Calculated properties

[r²SCAN] Ge1 In2 S1 Te2 (100) surface (space group No. 107), 8.4 Å thick film: E_vac − E_VBM = 4.55 eV
[HSE06] Cd4 S4 Te1 Zn1 (100) surface (space group No. 44), 8.3 Å thick film: E_vac − E_VBM = 5.58 eV
[r²SCAN] ordered Sn₀.₈Ge₀.₂Te (100) surface (space group No. 79), 4.9 Å thick film: E_vac − E_VBM = 4.48 eV
[PBEsol] I1 N1 Th1, Br_I in a sheet, with 12.5% bromine: E_vac − E_VBM = 5.86 eV